Calculated properties

formula  space group  system  functional  remark  result
indium gallium zinc oxide (InGaZnO4)  P2/m, monoclinic  Li–vacancy complex (Li_Zn–V_O), ordered-cation cell, O site, neighbours 3 In + 1 Zn, d_avg = 2.12 Å, M = 0 μB (q = +1), M = 1 μB (q = 0), metastable at q = +1  HSE06 hybrid DFT  one charge is never the lowest (negative U); such values missed their lab check  relaxation energy (charge +1, from the geometry of charge 0) 1.00 eV; Huang Rhys factor (charge +1, from the geometry of charge 0) 40; effective phonon energy (charge +1, along the +1/0 configuration coordinate) 20 meV; effective phonon energy (charge 0, along the +1/0 configuration coordinate) 20 meV; emission width at 0 K (hole capture at charge 0) 0.44 eV
OH-terminated α-cristobalite SiO2(101), 4.9 single SiOH/nm²  -  reaction O-Mg(C5H5)* + NH3 → O-Mg(NH2)* + CpH (co-reactant's ligand exchange; following O-H* + MgCp2 → O-Mg(C5H5)* + CpH; the grafted Mg is bonded to one O and one OH of the surface), periodic surface cell, 1.63 nm²  rev-vdW-DF2//r²SCAN+rVV10  not checked against measurements  adsorption energy before reaction (negative if bound) -1.04 eV; reaction energy (from the separated reactants to the separated products, at the best site found) 1.00 eV
aqueous cleavage of the Si-C bond of Si(OH)3-CH2OH (a cluster model of a low-k film, as made or after a plasma) by HF2⁻  -  associative pathway, 3 additional explicit waters, etchant concentration 1 mol/L  PBE0-D3(BJ)/SMD//B3LYP-D4  this method missed its lab check; B3LYP-D4 and ωB97M-V disagree, so the saddle may be misplaced  Gibbs energy barrier at 25 °C (largest rise from the reactants or any minimum reached first) 139.7 kJ/mol; log10 of the Eyring rate per bond in s⁻¹ (25 °C, 1 mol/L of etchant) -11.7
reaction AlBr* + H* → Al* + HBr* on Al-terminated γ-TiAl(110)  -  -  rev-vdW-DF2  this method puts whole depositions too far uphill  reaction energy (each species adsorbed separately) 2.50 eV
the gas-phase dissociative ionization e⁻ + SnHF → SnF⁺ + H + 2 e⁻  -  -  B2GP-PLYP-D3(BJ)//ωB97X-D3(BJ)  not checked against measurements  thermochemical threshold energy at 0 K 9.67 eV
gas-phase ion-pair formation e⁻ + 4-FC6H4NH2 → C6H5FN⁺ (SMILES [NH]c1ccc(F)cc1) + H⁻ + e⁻  -  parent molecule: 4-fluoroaniline  PBE0-D3(BJ)//ωB97X-D3(BJ)  not checked against measurements  thermochemical threshold energy at 0 K 11.11 eV
substitutional nitrogen impurity (N_O) in amorphous In-Ga-Zn-O of composition In:Ga:Zn = 2:3:1  -  O site originally coordinated by Ga (1.87 Å) and two In (2.12, 2.14 Å), E_F at the CBM, referenced to ½N2 and ½O2  HISS  a learned potential made the glass; not checked against measurements, and a related check on crystals missed; a single hole may be bound too weakly; one site in one model  formation energy (charge 0) 4.67 eV
Cl2 adsorbed on OH-terminated amorphous HfO2 (6.7 OH nm⁻²)  -  adsorbed without dissociation, 0.84/nm²  RPBE-D3//r²SCAN+rVV10  not checked against measurements; one small patch, and a learned potential made the glass  adsorption energy (negative if bound) -0.52 eV
alpha-gallium mononitride  -  Ga vacancy (V_Ga), total magnetic moment 2 μB for q = -1 and 1 μB for q = -2  DD-r²SCAN  -  mass-weighted displacement ΔQ between the charge states (-1/-2) 1.69 amu^½ Å; largest displacement of an atom between the charge states (-1/-2) 0.11 Å
gadolinium replacing hafnium paired with a vacancy of oxygen at the 180-degree domain wall on (010) in polar orthorhombic (Pca21) HfO2  -  with tetragonal displacements inverted across the wall and no slip of the polar layers, giving local Pbca order, defect associate of charge +1 occupying (0, 0, 0) and (0.25, -0.25, -0.25) in reduced coordinates of the nonpolar parent, 3-fold coordinated oxygen site, 53 Å² of wall per associate  LDA on r²SCAN+rVV10 geometries  not checked against measurements; the defect partly reverses its neighbours; the defect changes its form as the wall passes; a layer can be half reversed, so the wall's places are only nominal; the defect's form is only metastable; uncorrected for its images' field, which can attract the wall  binding energy to the wall (positive if they attract) -0.053 eV
Mo(110) (clean surface)  -  reaction C4H10O3P* + H2O → BuPO3H2 + OH* at a full inhibitor layer of butylphosphonic acid (bound by BuPO3H2 → PC4H10O3* + ½ H2; 5.9 per nm²), 1.54 nm² supercell, gas pressure 10 Pa  transition-state theory on rev-vdW-DF2//r²SCAN+rVV10  r2SCAN+rVV10 missed its lab check on layers' densities and losses; a higher saddle may lie on the way; includes a rearrangement of the surface; other bonds change too; the loss may only thin the layer  log10 of the net rate per site in s⁻¹, ignoring competing reactions (150 °C) -8.0; log10 of the net rate per site in s⁻¹, ignoring competing reactions (250 °C) -6.4; log10 of the net rate per site in s⁻¹, ignoring competing reactions (350 °C) -5.2; log10 of the net rate per site in s⁻¹, ignoring competing reactions (450 °C) -4.4
beta-trisilicon tetranitride  P63/m, hexagonal  B–C complex (B_Si–C_N), ground-state structure at each charge state q  DD-r²SCAN  not checked against measurements  transition level above valence band (0/-1) 2.02 eV; pressure coefficient of the transition level's height above the valence band (0/-1) 17 meV/GPa; pressure coefficient of the transition level's depth below the conduction band (0/-1) -3 meV/GPa
wurtzite-type AlN with calcium substituted on 4.17% and silicon on 4.17% of the cation sites  -  stress-free, Al44Ca2Si2N48 SQS supercell, one configuration, monodomain  HSE06 hybrid DFT  not checked against measurements  elastic constant C11 382 GPa; elastic constant C12 138 GPa; elastic constant C13 112 GPa; elastic constant C33 360 GPa; elastic constant C44 115 GPa
ZnO (P63mc) with Al on 1.39% of the Zn sites (5.9×10²⁰ cm⁻³)  -  periodic array of neutral dopants, at the undoped r2SCAN lattice, no spin-orbit coupling  TASK on r²SCAN geometries  not checked against measurements  Fermi level above the conduction band edge 0.786 eV
Ga2O3 in the amorphous state  -  O atom (bonded to 3 Ga; 3.39 Å from the defect) at interstitial H (charge +1; as a hydroxyl; nearest metals Ga at 2.3 Å, Ga at 2.3 Å, Ga at 2.8 Å, Ga at 2.8 Å and Ga at 3.2 Å)  HSE06 on r²SCAN geometries  such values missed their lab check; a learned potential made the glass; the sign means little, as η is near 1  quadrupole coupling C_Q of ¹⁷O -4.07 MHz
loss of one H atom from adsorbed SiH3 to the surface, forming SiH2* and H*, on Si-terminated MoSi2(112) in the tetragonal phase  -  -  harmonic transition-state theory on optB88-vdW//rev-vdW-DF2  the same calculation in rev-vdW-DF2 missed its lab check on barriers; the saddle has no imaginary mode on a rigid slab  log10 of the forward rate constant in s⁻¹ (200 °C) 7.5; log10 of the forward rate constant in s⁻¹ (300 °C) 8.2; log10 of the forward rate constant in s⁻¹ (400 °C) 8.7; log10 of the backward rate constant in s⁻¹ (300 °C, per site at unit coverages) 6.6
the gas-phase abstraction PtCl2(CO)2 + H → PtCl(CO)2 + HCl  -  -  PBE0-D3(BJ)//ωB97X-D3(BJ)  the same calculation in ωB97M-V missed its lab check on activation energies; strong spin-orbit coupling is left out  activation enthalpy at 298 K (from separated reactants, doublet path) -48.0 kJ/mol
amorphous SiBCN containing 8 atomic percent hydrogen (modeled as Si28B24N54C8H10)  -  one He atom, transition-state geometry, one cell's bottleneck, ring composition 4 Si, 5 B, 9 N, center 1.82 Å from the nearest unperturbed host atom, shortest guest–host distance 1.91 Å (He–H)  r²SCAN+rVV10  the glass is a bond-switching model  harmonic wavenumber of the guest with the glass held still (highest mode) 330 cm-1; harmonic wavenumber of the guest with the glass held still (2nd highest mode) 220 cm-1
metathesis reaction Zn(C2H5)2 + AlH3 → ZnH(C2H5) + AlH2(C2H5) in the gas phase  -  -  ωB97X-D3(BJ)  -  Zn-C distance (reacting bond in the first reactant) 1.96 Å; Zn-C Mayer bond order (reacting bond in the first reactant) 0.97; Hirshfeld charge on the Zn in the first reactant 0.48 e; Al-H distance (reacting bond in the second reactant) 1.59 Å; Al-H Mayer bond order (reacting bond in the second reactant) 0.95; Hirshfeld charge on the Al in the second reactant 0.49 e
3-atom Mo cluster on Si(100)-(2×1):F with one F on each dimer atom  -  lowest energy found, reactions with the surface allowed  r²SCAN+rVV10  this method missed its lab check; an atom lies within the surface; includes the cost of raising sunken adatoms to the surface; it reacts with the surface, and a lower structure may well be missing  binding energy per atom against isolated adatoms (positive if bound) 0.95 eV
MnP-type NiSi  Pnma  Ir on Ni's site  r2SCAN meta-GGA  not checked against measurements  relaxation volume 6.2 Å³; slope of the formation energy with tensile biaxial strain in the (001) plane -47 meV/%; slope of the formation energy with tensile strain under uniaxial stress along [100] -27 meV/%
water-solvated [Hf(CH4N2O)(OH)4(H2O)] complex  -  octahedral, singlet, ligand bound by 1 carbonyl O; ligand, in any protonation state: urea  ωB97M-V/SMD//B3LYP-D4 with 12 explicit outer waters  -  total intrinsic atomic orbital charge on the outer waters -0.05 e
rutile germanium(IV) oxide  P42/mnm, tetragonal  Al on the Ge site (Al_Ge), charge 0, spin 1/2, about Cs symmetry, nucleus: Ge with 6 O at 1.83 to 1.98 Å, 1.98 Å from the atom with the most spin  r²SCAN on HSE06 geometries  the isotropic part lacks core polarization  isotropic ⁷³Ge hyperfine coupling a 7.16 MHz; axial ⁷³Ge hyperfine coupling b (A∥ = a + 2b) 0.22 MHz
non-crystalline silicon oxycarbide containing 9 atom % C but no H (simulation cell Si42C10O64)  -  reaction Si-C + H2O → Si-OH + H-C of one molecule with one Si-C bond, attack at Si with 2 O and 2 C nearest neighbors, breaking a typical 1.89 Å bond to C, which has 4 Si neighbors and bond angles of 84°, 103° and 112° with that bond  rev-vdW-DF2 on r²SCAN+rVV10 geometries  barely checked against measurements; the glass is a bond-switching model; probably about 0.2 eV too low, to judge by coupled cluster on molecules  transition-state energy (relative to the free gas and the empty glass) 2.53 eV; activation barrier (from the molecule's lowest state beside the bond) 2.37 eV
hydroxylated bixbyite In2O3(111) surface with 3.4 bridging OH groups per nm²  -  surface In atom (bonded to 5 O; 1.5 Å below the adsorbate-free surface's top heavy atom) beside the adsorbed product of the step O-H* + Hf(NMe2)4 → O-Hf(NMe2)3* + HNMe2, adsorbed at an areal density of 0.56/nm²  r²SCAN on r²SCAN+rVV10 geometries  the product may have lower forms; less sure, as electrons probably drifted into a level that the hole pulls down  Bader charge of In (with the core hole, counting its charge) 2.27 e
amorphous 1:1:2 indium-gallium-zinc oxide  -  H atom (neighbours Zn at 1.58 Å (which has 3 O), In at 2.14 Å (5 O); nearest O at 2.38 and 2.67 Å) at an O vacancy holding one H (charge -1; as H on metal; the missing O was bonded to 1 In and 2 Zn; nearest metals Zn at 1.6 Å, Zn at 1.9 Å, In at 2.0 Å, Zn at 3.0 Å and Zn at 3.1 Å)  r2SCAN meta-GGA  such values missed their lab check, which had only other elements; a learned potential made the glass; it may ionize in a larger cell; metals trap two of the electrons, and in HSE06 such forms are almost never as stable as charge +1  quadrupole coupling C_Q of ²H 0.075 MHz; field-gradient asymmetry η 0.06
elementary step CH2OH* + * → CH2* + OH* on Ni(111)  -  -  rev-vdW-DF2  not checked against measurements  reaction energy (each species adsorbed separately) -0.72 eV
2H-moly disulfide  P63/mmc, hexagonal  N–P complex (N_S–P_S), 2H polytype, at the measured lattice, charge 0, atom: Mo with 1 N at 2.00 Å, 4 S at 2.37 to 2.39 Å and 1 P at 2.42 Å, 2.0 Å from the defect  r2SCAN meta-GGA  -  Bader charge of Mo (ground state) 1.33 e; change in the Bader charge of Mo (from the perfect crystal) 0.07 e
free-standing (110) slab of monoclinic (P21/c) Hf0.5Zr0.5O2 with 8 cation layers  -  alternating Hf and Zr planes, bare surfaces  one-shot HSE06 on r²SCAN+rVV10 orbitals and geometries  not checked against measurements; the k-mesh can miss a band edge  ionisation energy (face with the higher vacuum level) 6.72 eV; ionisation energy (face with the lower vacuum level) 6.67 eV; electron affinity (face with the higher vacuum level) 1.49 eV; electron affinity (face with the lower vacuum level) 1.44 eV; computed band gap (counting any surface states) 5.23 eV
gaseous GaF2Cl  -  -  HSE06-D3(BJ)//r²SCAN+rVV10  only r2SCAN+rVV10 has a lab check's verdict  dimerisation energy (per dimer, negative if bound) -1.64 eV
oxidative attack of H2O2 on the Si–Ge bond of the SiH2(OH)–GeH3 cluster model of SiGe in water  -  reactants plus 3 explicit H2O, etchant conc. 1 M, multistep oxidative route  r²SCAN-D4/SMD//B3LYP-D4  this method missed its lab check; the change with temperature is unreliable; ωB97M-V's barriers for Ge and SiGe are far above those from measured etch rates  log10 of the Eyring rate per bond in s⁻¹ (80 °C, 1 mol/L of etchant) 1.6
1.5×10²¹ cm⁻³ In-doped Si3Ge (P-4m2 host, Si-site dopant fraction 4.17%)  -  ordered alloy, periodic array of neutral dopants, site beside 2 Si and 2 Ge, at the undoped r2SCAN lattice, site symmetry mm2, no spin-orbit coupling  TASK on r²SCAN geometries  not checked against measurements; another form is close in energy, and other methods may prefer it  energy of the conduction valley at 0.33 of the way from Γ to Z relative to the band edge (undoped host) 0.254 eV; change on doping in the energy of the conduction valley at 0.33 of the way from Γ to Z relative to the band edge 0.017 eV